DFT results

Formula & Symmetry & System & Functional & Remark & Result \\
\hline
the aqueous equilibrium [Hf(OH)4(H2O)2] + CH2O2 ⇌ [Hf(CHO2)(OH)3(H2O)2] + H2O & - & ligand, in any protonation state: formate & PBE0-D3(BJ)/SMD//B3LYP-D4 with 12 explicit outer waters & not checked against measurements, and ωB97M-V/SMD's mean absolute error on binding constants is 1.8 log units & base-10 logarithm of the equilibrium constant at 25 °C 5.7 \\
an adatom of Ti on free-standing monolayer 1T-ZrS2 & - & - & r2SCAN+rVV10 & not checked against measurements & binding energy of the free neutral atom to the sheet (positive if bound) 4.70 eV \\
hydroxylated (101) face of α-cristobalite (SiO$_2$) bearing 4.9 Q³ silanols per nm² & - & etch step (*O)3Si(SH) + HF(g) + H2O(g) → (*O)3SiF + H2O(g) + H2S(g) (HF replacing SH, with H2O as the proton's relay), simulation cell of 1.63 nm² & r2SCAN+rVV10 & - & new Si-F bond length in the product 1.58 Å \\
the gas-phase dissociation NFBr2 → NFBr + Br & - & - & PBE0-D3(BJ)//ωB97X-D3(BJ) & not checked against measurements & bond dissociation energy (BDE) at 0 K 1.06 eV \\
(2×1)-reconstructed Ge(100) surface with each dimer atom capped by one H & - & Cl atom (in ClMoO2; bonded to Mo) of the adsorbed product of the step Ge-H* + MoO2Cl2 → Ge-MoO2Cl* + HCl, adsorbed at an areal density of 0.78/nm² & r2SCAN on r2SCAN+rVV10 geometries & the product may have lower forms; less sure, as electrons probably drifted into a level that the hole pulls down & Q$_{Bader}$ of Cl (final state, incl. core-hole charge) 0.08 e; adsorbate Bader electron gain in the core-hole state (overstates charge transfer) 0.43 \\
vacant oxygen site near the boundary between amorphous Al$_2$O$_3$ and the ($\bar{2}$01) face of β-phase Ga$_2$O$_3$ & - & layer: amorphous Al$_2$O$_3$, distance from interface 2: 2.6 Å, bonded atoms: 3 Al & HSE06 hybrid DFT & one site in one model & total spin moment in charge state 0 0.00 μ_B; closest Al–Al distance across the vacancy at charge 0 2.68 Å \\
wurtzite AlN co-doped with Zn (16.7% of cation sites) and Si (16.7% of cation sites) & - & (0001)-oriented film at -1% biaxial strain, single Al$_{32}$Zn$_8$Si$_8$N$_{48}$ special quasirandom structure & r2SCAN+rVV10 & not checked against measurements & √(C$_{33}$^D/ρ) 10.53 km/s \\
MgO & Fm-3m & C on O's site, charge +1, spin 3/2, about Oh symmetry, nucleus: Mg with 5 O at 1.98 to 2.10 Å and 1 C at 2.25 Å, 2.25 Å from the atom with the most spin, mean of 6 alike & HSE06 hybrid DFT & - & ²⁵Mg nuclear quadrupole coupling constant 0.65 MHz; spin-up minus spin-down electron count in the atom's Voronoi cell 0.045 electrons; l = 0 projected spin population in the atom's PAW sphere 0.001 electrons; spin-up minus spin-down p occupation in the atom's PAW sphere 0.006 electrons; N$_d$↑ − N$_d$↓ in the atom's PAW sphere 0.005 electrons \\